{"formula": "Mn2FeAl", "sg": "F-43m", "xc": "DFT-r2SCAN", "density of states within about 0.2 eV of the Fermi level [states/eV per atom]": 1.127, "mean Fermi velocity [10⁵ m/s]": 2.514, "spin polarisation near the Fermi level [%]": -64.07, "largest spin moment on one atom [μB]": 3.514}
{"formula": "ordered Al0.75In0.25P0.75Sb0.25", "sg": "Pmm2, orthorhombic", "xc": "rSCAN", "remark": "doubtful: it includes the strain energy of another functional's geometry", "energy of mixing from In4P3Sb and Al4P3Sb in the Pmm2 structure [meV/atom]": 6.406}
{"formula": "CdHg2Zn2S5", "sg": "R3m", "xc": "DFT-r2SCAN", "remark": "without LO-TO splitting", "highest zone-center phonon [cm⁻¹]": 336}
{"formula": "MgTi2Au3", "sg": "P4/mmm", "xc": "DFT-PBEsol", "formation energy [eV per atom]": -0.46}
{"formula": "Ca2Au3Si", "sg": "R-3m, rhombohedral", "xc": "DFT-PBEsol", "lowest optical phonon at the zone centre (negative if imaginary) [cm⁻¹]": 45.84}
{"formula": "AcAgOS", "sg": "P4/nmm", "case": "on the lattice of AcAgOSe", "xc": "MACE-MPA-0+D3(BJ) (machine-learned potential)", "lowest optical phonon at the zone centre (negative if imaginary) [cm⁻¹]": 33.71}
{"formula": "Fe3Al2Si", "sg": "P-3m1, trigonal", "xc": "DFT-PBEsol", "density of states within about 0.2 eV of the Fermi level [states/eV per atom]": 0.910, "spin polarisation near the Fermi level [%]": -33.77, "shear modulus (Hill average) [GPa]": 130.2, "Young's modulus (Hill average) [GPa]": 325.2, "elastic constant C11 [GPa]": 408.3, "elastic constant C12 [GPa]": 134.0}
{"formula": "chalcopyrite MgSiP2", "sg": "I-42d", "case": "at 1 GPa", "xc": "DFT-PBEsol", "lowest optical phonon at the zone centre (negative if imaginary) [cm⁻¹]": 111.7, "mean lattice thermal conductivity at 300 K [W/(m K)]": 16.18, "lattice thermal conductivity across the c axis at 300 K [W/(m K)]": 16.73, "lattice thermal conductivity along the c axis at 300 K [W/(m K)]": 15.09, "mean lattice thermal conductivity at 300 K with a single isotope of each element [W/(m K)]": 16.47}